Computed values

With r2SCAN ΔSCF, we obtain for an In atom (neighbours O at 2.03, 2.07, 2.08 and 2.11 Å; nearest metal Ga at 3.32 Å; 2.54 Å from the defect) at interstitial H (charge +1; as a hydroxyl; nearest metals In at 2.5 Å, In at 2.5 Å, In at 2.7 Å, Zn at 3.0 Å and In at 3.3 Å) in non-crystalline In–Ga–Zn oxide with [In]:[Ga]:[Zn] = 2:1:2 (remark: not checked against measurements; a learned potential made the glass; without the cell's charged background, about 0.2 eV higher per unit of positive charge) an In 3d binding energy relative to the average for indium in the defect-free film of 0.63 eV. With r2SCAN+rVV10, we obtain for the reaction O-H* + Si2Cl6 → O-Si(SiCl3)Cl2* + HCl (first ligand exchange; SiCl3 = trichlorosilyl) on AlN(101̄0), outermost Al atoms each bonded to one OH, outermost N atoms each bonded to one H (cell cross-section 0.93 nm² parallel to the surface) a Si-O bond length of the newly formed bond in the product of 1.58 Å. With r2SCAN meta-GGA, we obtain for Ge interstitial in hydrogenated amorphous silicon (a-Si:H, 10 at.% H) (charge state q = +2, lowest-energy site per supercell, averaged over supercells) (remark: this method missed its lab check; a learned potential made the glass; charge or spin leaves the guest in some cells) a minimum interatomic distance to Ge of 2.40 Å. With r2SCAN on HSE06 geometries, we obtain for Y on Hf's site next to interstitial H in HfO2 (Pca21) (charge -1, spin 1/2, about C1 symmetry, nucleus: O with 4 Hf at 2.10 to 2.27 Å and 1 H at 2.29 Å, 2.29 Å from the atom with the most spin) (remark: this charge is never the stable one; the electron may be partly the host's own; in a test radical the isotropic part was over 25% off the all-electron value) an a_iso(¹⁷O) of -27.9 MHz and a ¹⁷O dipolar hyperfine coupling T (A∥ = a_iso + 2T) of -6.21 MHz.